DFT results

the reaction Ti(CH3)Cl* → Ti(CH3)* + Cl* on Si-terminated C49-TiSi2(021) (axes a < c < b)
functional: harmonic transition-state theory on r²SCAN+rVV10//rev-vdW-DF2
remark: the same calculation in rev-vdW-DF2 missed its lab check on barriers
log10 kf(200 °C) in s⁻¹: 5.0
log10 kf(300 °C) in s⁻¹: 6.4
log10 kf(400 °C) in s⁻¹: 7.4
log10 of the reverse rate coefficient in s⁻¹ per surface site at 300 °C, for unit coverages of the reacting species: 9.2